At the r²SCAN level, Ta at a Σ = 13 (31-40)[0001] symmetric tilt GB in hexagonal close-packed Ru (solute concentration at the boundary of 1 atom/0.83 nm²) (remark: only its sign was checked against measurements; the host has moments that may be an artifact) shows a Rice-Wang strengthening energy per solute atom (positive = strengthening, negative = embrittling), solute left at its as-cleaved site of 0.58 eV and a ΔW_sep (solute at its as-cleaved surface site) of 0.11 J/m^2.